Computed values

* LaPdTl (P31m): optPBE-vdW electronic DOS in a window of about ±0.4 eV centered on the Fermi energy 0.660 states/eV per atom
* SbZr2 (I4/mmm): PBEsol electronic DOS in a window of about ±0.4 eV centered on the Fermi energy 0.681 states/eV per atom
* AgGaSc2 (P4/mmm): HSE12s electronic DOS in a window of about ±0.4 eV centered on the Fermi energy 0.498 states/eV per atom
* L12 Rh3Ti: optPBE-vdW electronic DOS in a window of about ±0.4 eV centered on the Fermi energy 0.935 states/eV per atom